First-principles data

r²SCAN+rVV10 predicts that the (01-13) surface plane of Ba2CaTe3 (space group P-3m1) has a surface energy of 0.5 J/m².

r2SCAN predicts that the (331) surface plane of LiLaCuAl (space group F-43m) has a surface energy of 0.9 J/m².

r2SCAN gives the (101) surface of MoP2S (space group P-1) a surface energy of 0.6 J/m².

r2SCAN predicts that the (011) surface plane of Sr2MgTeO6 (space group C2/m) has a surface energy of 1.4 J/m².

PBEsol gives the (01-12) surface of CsTh2Te3 (space group P-3m1) a surface energy of 0.4 J/m².

r2SCAN gives the (100) surface of Er6Cu2Al (space group Immm) a surface energy of 1.3 J/m².

r²SCAN+rVV10 gives the (411) surface plane of CdSb2 (space group I4122) a surface energy of 0.6 J/m².

r2SCAN gives the (10-10) surface plane of Sc5Ge3 (space group P63/mcm) a surface energy of 1.6 J/m².

r²SCAN+rVV10 gives the (102) surface plane of Li2MgSe2 (space group P42/nmc) a surface energy of 0.5 J/m².

r2SCAN gives the (01-12) surface plane of LuAg4Sc3S8 (space group R3m) (remark: may be polar) a surface energy of 0.5 J/m².

r²SCAN+U+rVV10 predicts that the (010) surface plane of Tl2W2O7 (space group P21/c) has a surface energy of 0.3 J/m².

r2SCAN gives the (01-15) surface of Pt14ZnGe (space group R3m) a surface energy of 1.7 J/m².

r2SCAN predicts that the (010) surface of Sr2VO4I (space group Pbcm) (remark: perhaps lowered by a distortion) has a surface energy of 0.5 J/m².

r2SCAN predicts that the (107) surface plane of Ni3Pt5P3 (space group I41md) (non-spin-polarized) has a surface energy of 1.3 J/m².

r2SCAN predicts that the (11-20) surface plane of VRu2Os3 (space group P-62m) has a surface energy of 3.0 J/m².

r2SCAN predicts that the (310) surface plane of Rb2BaAu4 (space group I-42d) (remark: may be polar) has a surface energy of 0.3 J/m².